Simulation summary

GeSi4 (space group I-4m2, No. 119), neutral Si monovacancy (V_Si) (site 2 of 5), 50-atom supercell by LDA => total spin magnetic moment of the cell 0.069 μ_B, maximum atom-resolved spin moment 0.011 μ_B
NaCl-type CdSe, Er substitutional on Cd (Er_Cd), substituted fraction x = 1/16 by HSE06 => total spin magnetic moment of the cell 2.75 μ_B, maximum atom-resolved spin moment 2.708 μ_B
Ba2ZrCrO6 (space group I4/mmm, No. 139), neutral Ba monovacancy (V_Ba), 30-atom supercell by HSE06 => total spin magnetic moment of the cell 4 μ_B, maximum atom-resolved spin moment 1.821 μ_B
LiNbO3-type ZnTiO3, Rh substitutional on Zn (Rh_Zn), substituted fraction x = 1/8 by r²SCAN+D3(BJ)-ATM => total spin magnetic moment of the cell 1 μ_B, maximum atom-resolved spin moment 0.500 μ_B
GaAl3PAs3 (space group Amm2), neutral Ga-on-P antisite, 64-atom cell by WC (remark: doubtful: the moment doesn't fit the electron count, so bands are partly filled on this k-mesh) => total spin magnetic moment of the cell 1.75 μ_B, maximum atom-resolved spin moment 0.449 μ_B
beta-TaNO (space group P21/c), Ga substituting for Ta, 1 in 8 by PBEsol (remark: doubtful: the moment doesn't fit the electron count, so bands are partly filled on this k-mesh) => total spin magnetic moment of the cell 1.634 μ_B, maximum atom-resolved spin moment 0.444 μ_B
dolomite-type SrMgC2O6, Ga substitutional on C (Ga_C), substituted fraction x = 1/8 by r2SCAN => total spin magnetic moment of the cell 1 μ_B, maximum atom-resolved spin moment 0.168 μ_B
In6AlP4As3 (space group Cm, No. 8), neutral Al antisite on the As site (Al_As) (site 1 of 3), 42-atom supercell by r2SCAN (remark: doubtful: the moment doesn't fit the electron count, so bands are partly filled on this k-mesh) => total spin magnetic moment of the cell 0.667 μ_B, maximum atom-resolved spin moment 0.057 μ_B
BiGaO3 (space group Cm), neutral Bi vacancy, 30-atom cell by r2SCAN => total spin magnetic moment of the cell 1 μ_B, maximum atom-resolved spin moment 0.224 μ_B
In3GaAl4P8 (space group Pm, No. 6), neutral P monovacancy (V_P) (site 2 of 8), 32-atom supercell by DD-RSH-CAM (remark: doubtful) => total spin magnetic moment of the cell 0.500 μ_B, maximum atom-resolved spin moment 0.075 μ_B
BaCaSn2O6 (space group Pmn2_1, No. 31), neutral Sn monovacancy (V_Sn), 40-atom supercell by r2SCAN => total spin magnetic moment of the cell 4 μ_B, maximum atom-resolved spin moment 0.652 μ_B
BaBr2F8 (space group I-4), O substituting for F (site 2 of 4), 1 in 32 by MS1 => total spin magnetic moment of the cell 1 μ_B, maximum atom-resolved spin moment 0.497 μ_B